Computed values

A neutral vacancy on the germanium sublattice in PdGeS [Pca21] (24-atom cell) was studied in DFT (r2SCAN), where its mean outward shift of the defect site's first shell of neighbours equals -0.016 Å and its largest shift of a host atom equals 0.305 Å.
Within DFT (r2SCAN), a neutral vacancy on the iridium sublattice (site 3 of 3) in Ir5Rh3 [Cmmm] (32-atom cell) is found to have a mean outward shift of the defect site's first shell of neighbours of -0.025 Å and a largest shift of a host atom of 0.050 Å.
Within DFT (r2SCAN), a neutral Cu vacancy in ZrCu2Zn [Fm-3m] (32-atom cell) is found to have a mean outward shift of the defect site's first shell of neighbours of -0.065 Å and a largest shift of a host atom of 0.157 Å.
Within DFT (r2SCAN), a neutral Sc-on-Ga antisite (site 2 of 2) in Sc4PdGa3 [P4/mmm] (32-atom cell) is found to have a mean outward shift of the defect site's first shell of neighbours of 0.115 Å and a largest shift of a host atom of 0.328 Å.
Within DFT (r2SCAN), a neutral antimony antisite on the phosphorus site in Ga5PSb4 [I-4] (40-atom cell) is found to have a mean outward shift of the defect site's first shell of neighbours of 0.212 Å and a largest shift of a host atom of 0.213 Å.
A neutral Pt vacancy in Pt2Te3 [R-3c] (30-atom cell) was studied in DFT (r2SCAN), where its mean outward shift of the defect site's first shell of neighbours equals -0.039 Å and its largest shift of a host atom equals 0.220 Å.
A neutral K vacancy (site 1 of 2) in K3TiNb2O9 [P-3m1] (30-atom cell) was studied in DFT (r2SCAN), where its mean outward shift of the defect site's first shell of neighbours equals 0.008 Å and its largest shift of a host atom equals 0.119 Å.
Within DFT (r2SCAN), a neutral Nb vacancy (site 2 of 4) in Nb7Mo [P4/mmm] (32-atom cell) is found to have a mean outward shift of the defect site's first shell of neighbours of -0.032 Å and a largest shift of a host atom of 0.046 Å.
Within DFT (r2SCAN), a neutral vacancy on the strontium sublattice in SrY3In4 [P4/mmm] (32-atom cell) is found to have a mean outward shift of the defect site's first shell of neighbours of -0.239 Å and a largest shift of a host atom of 0.239 Å.
A neutral gallium antisite on the selenium site (site 1 of 2) in Y6GaAs2Se3 [C2/m] (36-atom cell) was studied in DFT (r2SCAN), where its mean outward shift of the defect site's first shell of neighbours equals -0.050 Å and its largest shift of a host atom equals 0.091 Å.
A neutral Ga vacancy (site 2 of 3) in In3Ga3S2Se4 [P3m1] (36-atom cell) was studied in rVV10, where its mean outward shift of the defect site's first shell of neighbours equals -0.484 Å and its largest shift of a host atom equals 1.264 Å.
A neutral vacancy on the titanium sublattice (next to 6 N) in Ti4NbCN4 [R-3m] (40-atom cell) was studied in DFT (r2SCAN), where its mean outward shift of the defect site's first shell of neighbours equals 0.081 Å and its largest shift of a host atom equals 0.146 Å.